Within DFT (LDA), arsenic replacing selenium (AsSe) (site 4 of 4) in Pb4Mg3S3Se4 (space group #8) (1 out of 12) (remark: doubtful: the moment doesn't fit the electron count, so bands are partly filled on this k-mesh) is found to have a calculated largest Eg near the Fermi energy of 0.202 eV and a calculated energy separation between the highest filled and lowest empty states of 0.000 eV.